O interstitial near the amorphous HfO2/amorphous InGa3Zn2O8 interface, 0.4 Å into the amorphous InGa3Zn2O8 from interface 2, bonded to 1 Ga + 1 Hf + 1 O at charge 0, bonded to 1 Ga + 2 Hf + 1 Zn at charge -2 by TASK (remark: one site in one model; the glass itself may hold the carrier; the same calculation in HSE06 missed its lab check) → (0/-2) charge transition level above the a-InGa3Zn2O8 VBM 0.87 eV
C_O with added H near the a-Al2O3/a-InGa3Zn2O8 interface, depth in a-InGa3Zn2O8 = 1.0 Å, relative to interface 1 by DFT-r2SCAN (remark: one site in one model; a metastable level in HSE06; the glass itself may hold the carrier; the passivant doesn't stay bonded at the defect; includes a wider rearrangement of the stack; an unsure charge correction; its depth differs with its charge; the same calculation in HSE06 missed its lab check) → (+6/+5) charge transition level above the a-InGa3Zn2O8 VBM 0.61 eV, (+3/+2) charge transition level above the a-InGa3Zn2O8 VBM 1.70 eV